crystal, space group, system, functional, remark, result
InF3(01-12) facet, -, "reaction In(hfac)* + 2 F* → In vacancy + InF2(hfac)(g) at a top In atom (originally bonded to 6 F), lateral cell area of 1.17 nm²", HSE06-D3(BJ)//r2SCAN+rVV10, not checked against measurements, ΔE_des of the etch product 4.40 eV
gaseous GeOBr, -, name: bromooxogermanium, r2SCAN-D4//ωB97X-D3(BJ), not checked against measurements, ionisation energy (vertical) 10.18 eV; AIE (cation rearranges) 9.17 eV; vertical electron affinity (VEA) 2.91 eV; adiabatic electron affinity (EA_a) 3.36 eV; negative-ion vertical detachment energy 3.64 eV
bixbyite indium sesquioxide, "Ia-3, cubic", "magnesium atom occupying an indium lattice site, In position of site symmetry C2, defect charge +1", r²SCAN, -, Mg-O bond length (2 nearest O atoms) 2.06 angstrom; longitudinal force constant ΦL(Mg–O) for the 2 O atoms nearest to Mg 3.1 eV/Å²; 3rd to 4th shortest Mg–O interatomic distance 2.09 angstrom; spring constant for stretching between magnesium and the 3rd to 4th closest oxygen atoms 2.8 eV/Å²; interatomic distance r between Mg and its 5th–6th closest O atoms 2.12 angstrom; bond-stretching force constant k between Mg and its 5th through 6th closest O atoms 1.4 eV/Å²
amorphous indium-gallium oxide (1:1 In:Ga), -, "Ga atom (with a share of the trapped electrons; neighbours O at 1.86, 1.88, 1.98 and 2.05 Å; nearest metal In at 2.70 Å; 3.07 Å from the defect) at an O vacancy holding one H (charge -1; as H on metal; the missing O was bonded to 4 In; nearest metals In at 2.1 Å, In at 2.3 Å, In at 2.3 Å, In at 2.6 Å and Ga at 3.1 Å)", r²SCAN, "such values missed their lab check; a learned potential made the glass; it may ionize in a larger cell; metals trap two of the electrons, and in HSE06 such forms are almost never as stable as charge +1; the sign means little, as η is near 1", ⁷¹Ga C_Q -17.5 MHz; quadrupolar asymmetry parameter ηQ 0.93
MoO(acac)(ads) on Mo(110), -, acac: acetylacetonate, rev-vdW-DF2, -, net QTAIM charge on the adsorbate -2.06 e; ΔΦ (after minus before adsorption) at one adsorbate per 1.12 nm² -0.53 eV; top harmonic vibrational frequency of the adsorbed species 3018 1/cm
tetragonal (P42/nmc) HfO2 with Sr on 3.12% of the cation sites and compensating vacancies on 1.56% of the O sites, -, "clamped to the polar phase's (111) plane at -3% biaxial strain, in its own lowest orientation, one quasi-random Hf31SrO63 cell", HSE06 on r2SCAN+rVV10 geometries, "not checked against measurements; the tetragonal cell is distorted, and is tetragonal only on average", theoretical band gap (counting any defect levels) 5.59 eV
one As atom replacing one Si atom 1.4 Å under the Si-terminated (111) face of NiSi2, -, -, rev-vdW-DF2, this method missed its lab check on pure metals, E_form(As_Si) with respect to AsH3(g) − 3/2 H2(g) and solid Si 0.17 eV; E_segr from a like site at 4.6 Å depth to this site (negative if exothermic) 0.17 eV
amorphous In-Ga-Zn-O (In:Ga:Zn = 2:1:1), -, "O atom (bonded to 2 In, 1 Ga and 1 Zn; 3.30 Å from the defect) at an O vacancy (charge 0; the missing O was bonded to 2 Ga and 1 Zn; nearest metals Zn at 1.5 Å, Ga at 1.6 Å, Ga at 2.3 Å, Ga at 2.5 Å and Ga at 3.4 Å)", r²SCAN, such values missed their lab check; a learned potential made the glass, electric quadrupole coupling constant C_Q of the O-17 nucleus 2.42 MHz; quadrupolar asymmetry parameter ηQ 0.65
H_i in a-Ga2O3, -, "q = +1, hydroxyl site: O coordinated by Ga (1.92 Å), Ga (2.15 Å), next O 2.42 Å away from H", r²SCAN, a learned potential made the glass; this method's wavenumbers just missed their lab check, harmonic O-H stretching frequency 3706 1/cm; d(O–H) 0.968 angstrom; net atomic charge of H from Bader analysis 0.57 e
"freestanding ZrO2 membrane with (001) faces and 6 cation layers, derived from the monoclinic P21/c polymorph", -, "added O coverage of 1 per 27 Å² on each face, bound as peroxide", r2SCAN+rVV10, not checked against measurements, "surface stress component parallel to the 5.13 Å lattice vector (positive = tensile) 2.20 N/m; surface stress f⊥ (perpendicular to the 5.13 Å cell edge, positive for tension) 5.37 N/m; magnitude of the surface shear stress along the 5.13 Å cell edge 4.85 N/m"
reaction Ti(N(CH3)2)2* + H* → Ti(N(CH3)2)* + HN(CH3)2* on N/Ti-terminated TiN(100), -, -, r2SCAN+rVV10//rev-vdW-DF2, this method puts whole depositions too far uphill, ΔE of reaction with adsorbates at infinite separation 1.18 eV
gas-phase ion-pair formation e⁻ + SMe → H2CS⁺ + H⁻ + e⁻, -, parent molecule: methanethiyl radical, CCSD(T)//ωB97X-D3(BJ), not checked against measurements, thermochemical reaction threshold ΔE(0 K) 10.78 eV
Si_Al + C_N complex at the (21-30)-plane 180° domain wall in wurtzite AlN, -, "IDB*-type boundary kinked every 2½ cells, advancing by displacement of its kinks, defect in the 0 charge state occupying (0.333, 0.667, 0) and (0.333, 0.667, -0.5) of the non-polar parent structure's cell, 82 Å² of wall per defect", r2SCAN+rVV10, not checked against measurements, "ΔE‡ of the domain-wall step through the defect, easier direction 0.492 eV; Ea for the wall step through the defect, harder direction 1.220 eV; Ea for domain-wall motion past the defect (overall, easy direction) 1.205 eV; ΔE_barrier for the DW to pass the defect, overall, harder direction 2.034 eV; clean-wall barrier for an equal wall area 1.025 eV"
amorphous indium-zinc oxide (1:1 In:Zn), -, "O atom (bonded to 4 In; 3.48 Å from the defect) at an O vacancy (charge +2; the missing O was bonded to 3 In and 1 Zn; nearest metals In at 2.1 Å, Zn at 2.5 Å, In at 2.6 Å, In at 2.6 Å and In at 3.5 Å)", r²SCAN, such values missed their lab check; a learned potential made the glass; includes a lasting rearrangement of the glass, electric quadrupole coupling constant C_Q of the O-17 nucleus 1.90 MHz; quadrupolar asymmetry parameter ηQ 0.48
gaseous SiF2(OtBu), -, name: (tert-butoxo)difluorosilicon, binary-encounter-Bethe (BEB) theory on Hartree-Fock orbitals with an ωB97M-V threshold, not checked against measurements, total EI cross section (70 eV) 14.9 Å²; total EI cross section (100 eV) 15.1 Å²; total EI cross section (200 eV) 12.7 Å²; total EI cross section (500 eV) 7.79 Å²; total EI cross section (1000 eV) 4.81 Å²
an isolated pair of neutral F and Ti atoms, -, lowest electronic state found, scalar-relativistic r2SCAN, -, HOMO eigenvalue at an interatomic distance of 1.5 Å -2.78 eV
NO on a free-standing graphene monolayer, -, "coverage 0.77 × 10¹⁴ cm⁻², molecular state", r2SCAN+rVV10, -, shortest nonbonded N···C distance between adsorbate N and surface C 2.94 angstrom; largest adsorption-induced change in N-O bond length 0.003 angstrom
"bare WC(0001), ending in W", -, "recoil ejection of C from the surface, kick along the outward normal to the C atom, which has 6 C-W bonds to the surface and lies 1.35 Å below the highest atom, 0.88 nm² cell at 0 K, one trajectory after a recoil of 12.58 eV", r2SCAN molecular dynamics, -, restoring force F acting on the recoiling C atom at 33.83 fs 3.41 eV/Å; restoring force F acting on the recoiling C atom at 40.21 fs 2.33 eV/Å; restoring force F acting on the recoiling C atom at 49.88 fs 1.44 eV/Å; restoring force F acting on the recoiling C atom at 62.4 fs 0.69 eV/Å; restoring force F acting on the recoiling C atom at 74.99 fs 0.39 eV/Å
amorphous SiO2 with 4.1 OH per nm², -, "bis(ethylcyclopentadienyl)ruthenium adsorbed on a full inhibitor layer of (diethylamino)trimethylsilane (bound by SiMe3(NEt2) + H* → SiC3H9* + C4H11N; 2.8 per nm²), less one molecule per cell,, 1.45 nm² cell", transition-state theory on ωB97M-V//r2SCAN+rVV10, not checked against measurements; one patch of a glass that a learned potential made; the slab has a lower form; with estimated vibrations, molecular desorption activation energy from the local Arrhenius slope at 250 °C 0.82 eV; log10 k_des (k_des in s⁻¹) for desorption of the intact molecule at 150 °C 8.4; log10 k_des (k_des in s⁻¹) for desorption of the intact molecule at 250 °C 10.3; log10 k_des (k_des in s⁻¹) for desorption of the intact molecule at 350 °C 11.6
low-density a-InGaZnO4 (ρ = 5.24 g/cm³), -, "H atom (neighbours Ga at 1.65 Å (which has 3 O), Zn at 1.76 Å (3 O); nearest O at 2.56 and 2.62 Å) at an O vacancy holding one H (charge -1; as H on metal; the missing O was bonded to 1 In, 1 Ga and 1 Zn; nearest metals Ga at 1.8 Å, Zn at 2.1 Å, In at 2.3 Å, Zn at 2.9 Å and Zn at 3.2 Å)", LAK on r2SCAN geometries, "such values missed their lab check, which had only other elements; a learned potential made the glass; it may ionize in a larger cell; metals trap two of the electrons, and in HSE06 such forms are almost never as stable as charge +1", quadrupolar coupling C_Q(²H) 0.082 MHz; quadrupolar asymmetry parameter ηQ 0.18
m-Hf0.5Zr0.5O2 (space group P21/c) with substitutional La at 3.12% and Gd at 3.12% of cation sites plus charge-compensating vacancies at 1.56% of O sites, -, "0 GPa, Hf15Zr15LaGdO63 quasirandom supercell, single configuration", r²SCAN, not checked against measurements; 4f levels left out, theoretical band gap (counting any defect levels) 4.05 eV
amorphous Ga-Zn oxide (Ga:Zn = 1:2), -, "H atom (neighbours Zn at 1.61 Å (which has 3 O), Zn at 1.75 Å (4 O); nearest O at 2.53 and 2.53 Å) at an O vacancy holding one H (charge 0; as H on metal; the missing O was bonded to 1 Ga and 2 Zn; nearest metals Zn at 1.4 Å, Zn at 2.0 Å, Ga at 2.6 Å, Ga at 3.2 Å and Zn at 3.5 Å)", LAK on r2SCAN geometries, a learned potential made the glass; this form is never the stable one in HSE06, s-like net spin within the atom's PAW radius 0.002 electrons
elementary step cyclo[C(C(C)(CH2))CH(O)CHC(C)CHCH]* + O* -> cyclo[C(C(C)(CH2))CH(O)CC(C)CHCH]* + OH* on the Ru(0001) surface, -, -, RPBE//rev-vdW-DF2, -, barrier height from the separately adsorbed reactants 2.22 eV
the transition state of the gas-phase reaction SiCl3(CH2CH2CH3) + cyclo[OSiH2OSiH2OSiH2OSiH2] → SiCl2(CH2CH2CH3)(OSiH2OSiH2OSiH2OSiH2Cl), -, singlet path; second reactant: a molecular model of a siloxane ring of four Si; surface modeled: silica, ωB97X-D3(BJ), -, magnitude of ν_imag 65 1/cm; overall charge on the first reactant's atoms by Hirshfeld (stockholder) partitioning -0.01 e